r2SCAN-D4//ωB97X-D3(BJ) gives gaseous HfCp2⁻ (quartet, anion of: bis(cyclopentadienyl)hafnium) (remark: more diffuse functions might bind the anion more) a doublet–quartet electronic energy gap (ED − EQ) of 0.24 eV.

HSE06-D3(BJ)//r2SCAN+rVV10 predicts that the reaction O-[C6H11]* + HfCl4 → O-HfCl3* + [C6H11]Cl at a full inhibitor layer of 3-hexyne (bound by hexyne + H* → C6H11*; 2.5 per nm²), less one molecule per cell, on amorphous HfO2 with 6.7 OH per nm² (1.19 nm² cell) (remark: not checked against measurements; one patch of a glass that a learned potential made) has an ETS relative to the separated reactants of 0.06 eV, a barrier height measured from the adsorbed state of 2.05 eV, a reaction energy from the separated reactants to the adsorbed products of -0.95 eV and an energy of the separated products relative to the separated reactants of -0.03 eV.

r²SCAN gives a Ga atom (with a share of the trapped electrons; neighbours O at 1.86, 1.88 and 1.98 Å; nearest metal Ga at 2.38 Å; 1.7 Å from the defect) at an O vacancy holding one H (charge -1; as H on metal; the missing O was bonded to 2 Ga and 2 Zn; nearest metals Ga at 1.4 Å, Ga at 1.7 Å, Ga at 2.1 Å, Ga at 3.0 Å and Ga at 3.6 Å) in amorphous Ga-Zn-O with Ga:Zn = 5:1 (remark: not checked against measurements; a learned potential made the glass; metals trap two of the electrons, and in HSE06 such forms are almost never as stable as charge +1; without the cell's charged background, about 0.2 eV higher per unit of positive charge; with the core hole its sign may differ) an initial-state Ga 1s core-level binding energy shift relative to the Ga average in the defect-free film of -0.10 eV and an initial-state gallium 1s core-electron binding energy minus that of the same atom without the defect of -0.40 eV.

rev-vdW-DF2 gives AlH(CH₃)₂Cl(ads) → AlH(CH₃)Cl(ads) + CH₃(ads) on Al₃Ti(110) with Al termination (remark: this method missed its lab check; the saddle is mainly another motion than the bond's breaking) an activation energy from the adsorbed reactant of 0.26 eV.

HSE06 (partly with r2SCAN force constants) + T-matrix and Boltzmann transport gives In_Zr in monoclinic zirconium oxide (No. 14) (charge state -1, free-carrier scattering neglected, defect concentration 1 × 10²⁰ cm⁻³, directionally averaged) (remark: the same calculation in r2SCAN missed its lab check on dopants that give free carriers; the host's anharmonic force constants fit less well than usual) a lattice thermal conductivity at 300 K with defect scattering from the mass difference only of 11.0 W/(m K).

HISS predicts that the V_Si-Ge_Si associate in diamond cubic elemental silicon (No. 227) (μ_tot(q = -1) = 1 μB, μ_tot(q = -2) = 0 μB, q = -1 in a metastable atomic configuration) (remark: one vibration describes it poorly; such barriers missed their lab check, and real ones can be far lower) has a ΔEb for electron capture, q = -1 (classical, from potential energy curves along the configuration coordinate) of 0.12 eV, a Marcus activation energy for electron capture by the defect in charge state -1 of 0.06 eV and an activation barrier for capture of a hole at charge -2, Marcus model of 0.64 eV.

PBE0-D3(BJ) gives gaseous YCp2(OH) a shortest Y-C distance, centre to ligand of 2.633 Å, a maximum Y-C distance between the central atom and its ligands of 2.657 Å, an Y-O bond distance, center to ligand of 2.019 Å, a partial charge on the central Y from IAO population analysis of 1.32 e and an atoms-in-molecules (AIM) charge of the central Y atom of 2.06 e.

transition-state theory on r2SCAN+rVV10 gives a single Ru adatom on two layers of pseudomorphic Zn on Cu(111) (remark: not checked against measurements; the adatom is metastable, as it's lower once it enters or rearranges the surface; functionals disagree on its spin; the added element's arrangement is assumed) a surface-diffusion hop rate per path, lowest-barrier direction, 25 °C of 1400 s⁻¹, a surface-diffusion hop rate per path, lowest-barrier direction, 100 °C of 110000 s⁻¹, a surface-diffusion hop rate per path, lowest-barrier direction, 250 °C of 1.7e+07 s⁻¹ and a surface-diffusion hop rate per path, lowest-barrier direction, 400 °C of 2.7e+08 s⁻¹.

r²SCAN predicts that the 11 non-hydroxyl O atoms (those within 4 Å of the defect) at interstitial H (charge -1; as a hydroxyl; nearest metals Ga at 2.4 Å, Zn at 2.6 Å, In at 2.9 Å, Zn at 3.0 Å and Zn at 3.0 Å) in amorphous multicomponent oxide with In, Ga and Zn cations in a mole ratio of 1:3:2 (remark: not checked against measurements; a learned potential made the glass; metals trap two of the electrons, and in HSE06 such forms are almost never as stable as charge +1; includes a lasting rearrangement of the glass; without the cell's charged background, about 0.2 eV higher per unit of positive charge) has an average initial-state O 1s BE shift vs. the same atoms in the defect-free cell of -0.16 eV.

r2SCAN+rVV10//rev-vdW-DF2 gives AlH(hfac)* dissociation to AlH* + hfac* on the (0001) face of ruthenium (hfac: hexafluoroacetylacetonate) (remark: this method puts whole depositions too far uphill) a reaction energy with each species adsorbed separately of 1.13 eV.

r²SCAN gives a Zn atom (bonded to 4 O; 2.89 Å from the defect) at interstitial H (charge -1; as a hydroxyl; nearest metals Ga at 2.4 Å, In at 2.8 Å, In at 2.8 Å, Ga at 2.9 Å and Zn at 2.9 Å) in amorphous InGaZnO₄ with a low mass density of 5.53 g cm⁻³ (remark: not checked against measurements; a learned potential made the glass; it may ionize in a larger cell; metals trap two of the electrons, and in HSE06 such forms are almost never as stable as charge +1; includes a lasting rearrangement of the glass; without the cell's charged background, about 0.2 eV higher per unit of positive charge; with the core hole its sign may differ) an initial-state Zn 1s core-level binding energy shift relative to the Zn average in the defect-free film of 0.13 eV and an initial-state zinc 1s core-electron binding energy minus that of the same atom without the defect of 0.10 eV.

transition-state theory on rev-vdW-DF2//r2SCAN+rVV10 predicts that the etch step *PtCl2 + *Cl → PtCl3(g) (the Pt is an adatom, and takes Cl from the terrace) on Pt(111) with 3.7 Cl per nm² on its terrace (1.07 nm² cell) (remark: not checked against measurements; its electronic state is in doubt; the products lie above the transition state) has a log10 of the barrier-crossing rate constant in s⁻¹ at 25 °C of 5.2, a log10 of the barrier-crossing rate constant in s⁻¹ at 250 °C of 8.3 and a log10 of the barrier-crossing rate constant in s⁻¹ at 600 °C of 9.9.

r2SCAN+rVV10 gives polar orthorhombic (Pca21) HfO2 with C on 3.12% of the cation sites (stress-free, one quasi-random Hf31CO64 cell) a one third of the trace of the static dielectric tensor at fixed strain of 20.2, a static relative permittivity εr along the long axis a at constant strain of 18.4, an ε22(0), electronic plus ionic, at fixed strain of 21.0 and a static dielectric constant parallel to the polarization axis c at constant strain of 21.3.

scalar-relativistic CCSD(T) predicts that the He + Ne system (two neutral atoms in free space) (energies in the center-of-mass system, collision at zero impact parameter, lowest state found) (remark: the same calculation in r2SCAN missed its lab check on noble gases' repulsion below 80 eV) has a r_min at 1 eV of 1.545 Å, a r_min at 3 eV of 1.294 Å, a r_min at 10 eV of 1.010 Å, a r_min at 30 eV of 0.720 Å, a r_min at 100 eV of 0.414 Å and a r_min at 300 eV of 0.2607 Å.

r2SCAN on HSE06 geometries predicts that Ga_Al in sapphire (aluminium oxide) (charge -1, spin 1/2, about C3 symmetry, nucleus: Al with 6 O at 1.85 to 1.99 Å, 3.37 Å from the atom with the most spin, mean of 3 alike) (remark: this charge is never the stable one) has a ²⁷Al CQ of -5.12 MHz and an integrated spin magnetization in the atom's Voronoi volume of 0.002 electrons.

optB86b-vdW on r2SCAN geometries gives Ag migration by the vacancy mechanism in TaN (P-6m2) (on N's site, paired with a vacancy of N, rich limits set by the pure elements or spontaneous vacancies, ignoring other compounds) (remark: the same calculation in r2SCAN missed its lab check; may not be converged with the cell's size; an upper bound; diffusion in real samples may be far faster) a diffusion activation energy at the equilibrium vacancy concentration under Ta-rich conditions of 4.94 eV and a diffusion activation energy at the equilibrium vacancy concentration under N-rich conditions of 7.61 eV.

harmonic transition-state theory on RPBE//rev-vdW-DF2 gives HCN* dissociation to CH* + N* over Si-terminated TiSi(210) (lattice constants b < c < a) a log10 k_fwd (s⁻¹) at 200 °C of 4.1, a log10 k_fwd (s⁻¹) at 300 °C of 5.7, a log10 k_fwd (s⁻¹) at 400 °C of 6.9, a log10(k_rev/s⁻¹) at 300 °C, per site at unit coverages of 0.0 and a log10 of the reaction probability per gas-surface collision at 300 °C of -3.5.

rev-vdW-DF2 gives antiparallel bilayer PtS₂ with AbC AcB stacking (sites labeled bottom to top, uppercase for anions, carriers induced equally by top and bottom gates, Fermi-Dirac occupations at 300 K, frozen geometry) (remark: not checked against measurements) a carrier fraction in layer 1 (counted from the bottom) at 0.3×10¹³ cm⁻² electron doping of 0.42, a carrier fraction in layer 2 (counted from the bottom) at 0.3×10¹³ cm⁻² electron doping of 0.58, a carrier fraction in layer 1 (counted from the bottom) at 1×10¹³ cm⁻² electron doping of 0.42, a carrier fraction in layer 2 (counted from the bottom) at 1×10¹³ cm⁻² electron doping of 0.58, a carrier fraction in layer 1 (counted from the bottom) at 3×10¹³ cm⁻² electron doping of 0.43 and a carrier fraction in layer 2 (counted from the bottom) at 3×10¹³ cm⁻² electron doping of 0.57.

CCSD(T)//ωB97X-D3(BJ) predicts that the reaction InHBr₂(g) + e⁻ → InHBr⁻(g) + Br(g) (remark: not checked against measurements) has a reaction threshold energy from thermochemistry at 0 K of 1.10 eV.

PBEsol predicts that NaSi₆ (No. 63) (structure optimized with r2SCAN, axes chosen so that c > b > a) has an a-axis ρ₀λ figure of merit in the constant-mean-free-path approximation of 13.2 ×10⁻¹⁶ Ω m², a ρ₀λ product along b (constant mean free path approximation) of 58.3 ×10⁻¹⁶ Ω m², a ρ₀λ product along c (constant mean free path approximation) of 27.3 ×10⁻¹⁶ Ω m² and a ρ·λ (constant-MFP model, with ρ taken as 3/Tr σ) of 23.1 ×10⁻¹⁶ Ω m².

r2SCAN ΔSCF gives S on O's site next to interstitial Na in alpha-quartz SiO2 (P3221) (charge -1, atom: Na with 7 O at 2.29 to 2.96 Å, 1 S at 2.54 Å and 2 Si at 2.94 to 2.96 Å, part of the defect) (remark: such values missed their lab check, which had only other elements) a Na 1s XPS chemical shift vs. interstitial Na (q = +1) of -2.18 eV, an initial-state Na 1s binding-energy shift with respect to the Na interstitial with charge +1 of -1.92 eV and a final-state contribution to the Na 1s core-level shift relative to interstitial Na in charge state +1 of -0.26 eV.

PBEsol predicts that perovskite BaTiO₃ with 7 Ti replaced by Sn in a supercell of 8 formula units (one quasi-random cell, stress-free, space group Pm-3m, pseudocubic axes a ≤ b ≤ c, single domain at 0 K and fixed strain) (remark: not checked against measurements; its symmetry isn't settled) has a dielectric constant along c between fields of ±1 MV/cm of 28.3, an induced dipole moment per unit volume along c in a 1 MV/cm field of 2.42 μC cm⁻² and a stored energy density U under an electric field of 1 MV/cm along c of 1.21 J/cm³.

r2SCAN on HSE06 geometries predicts that N on Ga's site in wurtzite GaN (P63mc) (charge +1, spin 1/2, about C3v symmetry, nucleus: N with 3 Ga at 1.87 Å, 2.5 Å from the atom with the most spin) has a ¹⁴N nuclear quadrupole coupling constant of -0.64 MHz and an integrated spin magnetization in the atom's Voronoi volume of 0.214 electrons.

HSE06 predicts that an O vacancy near the interface of SiO2 on Si(001) (3.9 Å into the amorphous SiO2 from interface 2, at a site bonded to 2 Si, Fermi level at the VBM of Si, against O2 molecules) (remark: one site in one model; not checked against measurements) has an E_f (q = 0) of 5.52 eV.